Simulation summary

formula & symmetry & case & method & result \\
\hline
tetragonal silver mercury indium telluride Ag3Hg2In3Te8 & P-4 & - & Boltzmann equation in r2SCAN+rVV10 & highest-to-lowest directional ratio of lattice thermal conductivity κ_l at 300 K obtained by solving the BTE with r2SCAN force constants 1.34; lowest principal lattice thermal conductivity at 300 K from the phonon Boltzmann equation with r2SCAN force constants 0.56 W/(m·K); mean relative phonon linewidth at 300 K (BTE, r2SCAN) 5.44 %; isotropic average of the lattice thermal conductivity tensor at 300 K (Boltzmann transport, r2SCAN meta-GGA) 0.68 W/(m·K); orientationally averaged lattice contribution to the thermal conductivity for a crystallite size of 20 nm at 300 K (vdW-corrected r2SCAN) 0.369 W/(m·K) \\
CaBi4O9 & P2/c & - & Boltzmann equation in r2SCAN & fraction of the phonon thermal conductivity carried by interband tunneling at 300 K (r2SCAN BTE) 29.33 %; highest-to-lowest directional ratio of lattice thermal conductivity κ_l at 300 K obtained by solving the BTE with r2SCAN force constants 1.34; lowest principal lattice thermal conductivity at 300 K from the phonon Boltzmann equation with r2SCAN force constants 1.37 W/(m·K); mean relative phonon linewidth at 300 K (BTE, r2SCAN) 4.31 %; isotropic average of the lattice thermal conductivity tensor at 300 K (Boltzmann transport, r2SCAN meta-GGA) 1.54 W/(m·K) \\
rhombohedral Ti5Al2C2N & R-3m & - & DFT-r2SCAN & ΔH_f -1.04 eV per atom \\
orthorhombic calcium lead oxide CaPb2O3 & Pnma & - & Boltzmann equation in r2SCAN & fraction of the phonon thermal conductivity carried by interband tunneling at 300 K (r2SCAN BTE) 6.19 %; highest-to-lowest directional ratio of lattice thermal conductivity κ_l at 300 K obtained by solving the BTE with r2SCAN force constants 4.06; lowest principal lattice thermal conductivity at 300 K from the phonon Boltzmann equation with r2SCAN force constants 1.77 W/(m·K); mean relative phonon linewidth at 300 K (BTE, r2SCAN) 2.44 %; isotropic average of the lattice thermal conductivity tensor at 300 K (Boltzmann transport, r2SCAN meta-GGA) 3.71 W/(m·K) \\
sulvanite-type Cu3VTe4 & - & - & perturbation theory (r2SCAN) & AMSET input high-frequency relative permittivity 10.7 \\
orthorhombic barium yttrium silver telluride BaYAgTe3 & Cmcm & - & an optimally tuned hybrid with spin-orbit coupling & calculated VBM–CBM gap 1.45 eV \\
orthorhombic platinum manganese silicide Pt2MnSi & Pmmm & - & DFT-r2SCAN & magnetic moment 0.00 Bohr magnetons per atom \\
cubic erbium gold antimonide Er3Au3Sb4(100) slab & I-43d & - & r2SCAN+rVV10 & specific surface energy 1.29 J m⁻² \\
Sr3MgGeN4 & Pnna & (111) surface & DFT-r2SCAN & specific surface energy 1.07 J m⁻² \\
hexagonal Sc3GeN2(10-12) slab & P63/mmc & - & DFT-r2SCAN & specific surface energy 1.75 J m⁻² \\
orthorhombic AcAsO & P2221 & temperature: 300 & DFT-HSE06 & HSE06 lattice thermal conductivity κ_lat in the c direction at 300 K from the phonon Boltzmann equation 3.49 W/(m·K) \\
monoclinic lanthanum bismuth oxide LaBiO4 & C2/c & - & Boltzmann equation in r2SCAN & fraction of the phonon thermal conductivity carried by interband tunneling at 300 K (r2SCAN BTE) 7.08 %; highest-to-lowest directional ratio of lattice thermal conductivity κ_l at 300 K obtained by solving the BTE with r2SCAN force constants 1.46; lowest principal lattice thermal conductivity at 300 K from the phonon Boltzmann equation with r2SCAN force constants 3.71 W/(m·K); mean relative phonon linewidth at 300 K (BTE, r2SCAN) 2.42 %; isotropic average of the lattice thermal conductivity tensor at 300 K (Boltzmann transport, r2SCAN meta-GGA) 4.36 W/(m·K) \\